Calculated properties

an N dangling bond (backed by three Ga) with added H near the interface of Si3N4 on the polar faces of Al0.25Ga0.75N (1.0 Å from the Si3N4/N-face Al0.25Ga0.75N(000-1) interface (interface 2), on the Al0.25Ga0.75N side) was studied in HSE06 (remark: one site in one model), where its total spin magnetisation in charge state 0 equals 0.00 Bohr magnetons.